DFT results

a free-standing (110) slab of polar orthorhombic (Pca21) HfO2 with 8 cation layers (polar axis ∥ c, double-sided HCl adsorption at 3 per 36 Å² per face) was studied in r²SCAN+rVV10 (remark: the same calculation in HSE06 missed its lab check; some molecules are loosely bound and turn easily; sensitive to the arrangement of H; the k-mesh can miss a band edge), where its ionization energy from the bulk VBM at the surface with the higher vacuum level equals 8.70 eV and its ionization energy from the bulk VBM at the surface with the lower vacuum level equals 8.52 eV.
Within r²SCAN+rVV10, a free-standing (110) slab of tetragonal (P42/nmc) Hf0.5Zr0.5O2 with 8 cation layers (indexed with a = 3.6 Å, b = 3.6 Å, c = 5.2 Å, alternating Hf/Zr layers, coverage of 2 H2O per 26 Å² surface cell on each side) (remark: not checked against measurements; it may have no barrier to the lower form; sensitive to the arrangement of H; only metastable; the k-mesh can miss a band edge) is found to have a mean IE of the two faces of 5.94 eV, an electron affinity χ (two-surface average) of 1.12 eV and a computed band gap (counting any surface states) of 4.82 eV.
a vacuum-separated ZrO2 (100) slab containing 4 cation layers and constructed from the monoclinic structure (space group P21/c) (clean slab) was studied in r²SCAN+rVV10 (remark: not checked against measurements; the k-mesh can miss a band edge), where its mean IE of the two faces equals 7.54 eV, its electron affinity χ (two-surface average) equals 3.55 eV and its computed band gap (counting any surface states) equals 3.98 eV.